Calculations on a (100)-oriented surface of Pd5Ag4 (space group No. 139) (film thickness 12.6 Å) with r²SCAN yield a work function of 4.53 eV.

With DFT-LDA, we obtain for the point defect Br(Se) (site 1 of 6) in a sheet of ordered W0.2Mo0.8S0.8Se1.2 (substituted fraction x = 1/12) (remark: doubtful) a work function of 4.47 eV.

Calculations on a neutral Ge-on-Te antisite (next to 3 Sb) in a sheet of GeSb2Te4 (28-atom cell) with r²SCAN (remark: doubtful) yield a work function of 5.22 eV.

With r²SCAN, we obtain for the (11-20) surface of ZrTi3C2S2 (space group P3m1) (4.8 Å film) a work function of 3.73 eV.

Calculations on a (11-20)-oriented surface of Nb4AlC2As (space group No. 187) (film thickness 8.0 Å) with r²SCAN yield a work function of 3.78 eV.

With r²SCAN, we obtain for the (10-10) surface of ScMoO2 (space group R-3m) (3.5 Å film) a work function of 3.90 eV.

Calculations on a (100)-oriented surface of WRh2Cu (space group No. 139) (film thickness 5.8 Å) with GGA-PBEsol yield a work function of 4.95 eV.

With r²SCAN, we obtain for a (110) slab of ScZr4N5 (approximately 10 Å thick, {210} in cubic notation) a work function of 2.29 eV.

Calculations on the (001) surface of Zr4In2N (space group I41/amd) (13.8 Å film) with DFT-LDA (remark: doubtful) yield a work function of 4.10 eV.

With HISS, we obtain for the (0001) surface of Ni3AuBi8 (space group R-3) (11.2 Å film) (remark: doubtful: the cells may differ in a second way, such as a distortion that only some of them made, so their differences needn't come from the stated change) a work function of 4.27 eV.

With r2SCAN+SOC, we obtain for a (111)-oriented surface of Hf3Si (space group No. 221) (film thickness 4.9 Å) a work function of 4.14 eV.

With HISS, we obtain for the (111) surface of Mn3Rh (space group Pm-3m) (4.1 Å film) a work function of 5.03 eV.

With HSE, we obtain for a (110)-oriented surface of ScRh4 (space group No. 87) (film thickness 12.9 Å) a work function of 4.63 eV.

With r²SCAN, we obtain for a (110)-oriented surface of VNiGa (space group No. 107) (film thickness 11.3 Å) a work function of 4.49 eV.

Calculations on the (11-20) surface of TaNb3C2N2 (space group P-6m2) (7.5 Å film) with mBEEF yield a work function of 4.09 eV.

Calculations on the (11-20) surface of Zr2Ni3Sn2 (space group R3m) (4.3 Å film) with HSE yield a work function of 4.00 eV.

With HSE, we obtain for a (110)-oriented surface of Ta4Mo5 (space group No. 139) (film thickness 20.3 Å) a work function of 4.77 eV.

Calculations on a (0001)-oriented surface of MoPt3Pd3 (space group No. 176) (film thickness 6.7 Å) with r2SCAN+rVV10 yield a work function of 5.30 eV.

With GAM, we obtain for the (101) surface of V4SiSb2 (space group I4/mcm) (10.5 Å film) a work function of 4.09 eV.

With r²SCAN, we obtain for a (100)-oriented surface of MnAg3S4 (space group No. 121) (film thickness 14.0 Å) a work function of 5.90 eV.

With TASK, we obtain for the (11-20) surface of SrMgZn2 (space group R-3m) (9.2 Å film) a work function of 3.20 eV.

Calculations on a (110)-oriented surface of Sc2RhZn (space group No. 225) (film thickness 6.9 Å) with GGA-PBEsol yield a work function of 3.67 eV.

With GGA-PBEsol, we obtain for a (100)-oriented surface of Ti4NbGa3 (space group No. 139) (film thickness 4.4 Å) a work function of 4.18 eV.

With DFT-LDA, we obtain for a (001)-oriented surface of Rh2MoO6 (space group No. 136) (film thickness 18.0 Å) a work function of 4.56 eV.

With rev-vdW-DF2, we obtain for the (100) surface of Ir5Pt (space group Cmmm) (7.7 Å film) a work function of 5.90 eV.

Calculations on the (100) surface of PdNi2 (space group Immm) (6.5 Å film) with r²SCAN yield a work function of 4.38 eV.

With r2SCAN+SOC, we obtain for the (110) surface of Hf2InB2 (space group Cmmm) (9.1 Å film) a work function of 3.68 eV.

Calculations on the (010) surface of LaPdAuSn2 (space group P21/m) (6.9 Å film) with GGA-PBEsol yield a work function of 4.14 eV.

Calculations on a (001)-oriented surface of ZrFe4Si2 (space group No. 136) (film thickness 7.3 Å) with HSE yield a work function of 4.51 eV.

With HISS, we obtain for a (100)-oriented surface of Ti5In2Sn (space group No. 139) (film thickness 4.1 Å) a work function of 4.31 eV.

Calculations on a (010) slab of TiNiCu2 (thickness ≈ 8 Å, indices referred to the ordered cell, Pt substituted for the outermost Cu) with HSE (remark: doubtful: the cells may differ in a second way, such as a distortion that only some of them made, so their differences needn't come from the stated change) yield a work function of 4.69 eV.

Calculations on a (010) slab of Mg3Ga2Al (approximately 7 Å in thickness, {001}-oriented with respect to the parent tetragonal axes) with HSE12+SOC yield a work function of 3.55 eV.